formula  space group  system  method  remark  result
rutile hafnium(IV) oxide  -  C substituting for O (C_{O}), at the defect's most favorable μ limit  r²SCAN with HSE06 band edges  further charges may be stable  defect formation energy ΔH_D,q (q = -2, E_F = E_V) 10.64 eV
wurtz-stannite Cu2MgSiSe4  -  Mg-site vacancy (V_{Mg}), at the defect's most favorable μ limit  r²SCAN with HSE06 band edges  further charges may be stable  defect formation energy ΔH_D,q (q = -2, E_F = E_V) 2.53 eV
antifluorite dimagnesium stannide  -  Sn self-interstitial (Sn_{i}), at the defect's most favorable μ limit  r²SCAN with HSE06 band edges  further charges may be stable  defect formation energy ΔH_D,q (q = +2, E_F = E_V) 1.57 eV; defect formation energy ΔH_D,q (q = +1, E_F = E_V) 1.74 eV; defect formation energy ΔH_D,q (q = 0, E_F = E_V) 1.93 eV
wurtz-kesterite Li2ZnSnSe4  -  Mg substituting for Li (Mg_{Li}), lattice site 2a (0.25 0.34 0.76), growth environment most favourable for its incorporation  r²SCAN with HSE06 band edges  -  defect formation energy ΔH_D,q (q = +1, E_F = E_V) -1.09 eV; defect formation energy ΔH_D,q (q = -1, E_F = E_V) 3.11 eV
monoclinic HgCd2S3  Cc  Cd self-interstitial (Cd_{i}), at the defect's most favorable μ limit  r²SCAN+rVV10 with HSE06 band edges  further charges may be stable  defect formation energy ΔH_D,q (q = +2, E_F = E_V) -0.49 eV; defect formation energy ΔH_D,q (q = +1, E_F = E_V) 0.99 eV; defect formation energy ΔH_D,q (q = 0, E_F = E_V) 2.50 eV
orthorhombic KNaS  Pnma  Na-site vacancy (V_{Na}), at the defect's most favorable μ limit  r²SCAN with HSE06 band edges  further charges may be stable  defect formation energy ΔH_D,q (q = 0, E_F = E_V) 0.93 eV; defect formation energy ΔH_D,q (q = -1, E_F = E_V) 1.94 eV
K2SrP4O12  I-4  F on O's site, site 8g at 0.11 0.69 0.04, in the growth that favours it most  r²SCAN with HSE06 band edges  -  defect formation energy ΔH_D,q (q = +1, E_F = E_V) -2.95 eV; defect formation energy ΔH_D,q (q = 0, E_F = E_V) 2.46 eV; defect formation energy ΔH_D,q (q = -1, E_F = E_V) 6.93 eV
tetragonal Zn5SeS4  I-4m2  Se-on-Zn antisite (Se_{Zn}), 4e site at (0, 0, 0.2), most favorable growth conditions for the defect  r²SCAN with HSE06 band edges  -  defect formation energy ΔH_D,q (q = +2, E_F = E_V) 0.94 eV; defect formation energy ΔH_D,q (q = +1, E_F = E_V) 1.27 eV; defect formation energy ΔH_D,q (q = 0, E_F = E_V) 2.06 eV; defect formation energy ΔH_D,q (q = -1, E_F = E_V) 4.16 eV; defect formation energy ΔH_D,q (q = -2, E_F = E_V) 6.44 eV